Computed values

r²SCAN+rVV10 run on bare (111)-oriented gold surface, surface Au atom (bonded to H and 9 Au; 0.1 Å above the adsorbate-free surface's top heavy atom; one of 3 alike) beside the adsorbed product of the step SiH4 → SiH3* + H*, surface coverage 0.86 nm⁻² (remark: the real surface's full reconstruction is left out; the product may have lower forms) finished: d_Au-H = 1.89 angstrom, minimum bond distance r_min(Au–Au) = 2.84 angstrom, longest Au–Au bond length = 3.01 angstrom